DFT results

monoclinic ZrO2 in P21/c, Hf replacing Zr next to N replacing O; DFT-r2SCAN (remark: Hf_Zr–N_O(+5) may not be converged); E_bind (positive means attraction) for (Hf_Zr–N_O)^{•••••} formed from Hf_Zr^{×} + N_O^{•••••} 0.09 eV
α-Al2O3 in R-3c, C replacing Al next to Ge replacing Al; PBE0 (remark: C_Al–Ge_Al(-4) can rearrange into a lower defect; C_Al–Ge_Al(-4) has rearranged away from the named sites; the host may rearrange around C_Al–Ge_Al(-4); C_Al–Ge_Al(-4) may not be converged; the host may rearrange around C_Al(-3)); E_bind (positive means attraction) for (C_Al–Ge_Al)′′′′ formed from C_Al′′′ + Ge_Al′ 1.22 eV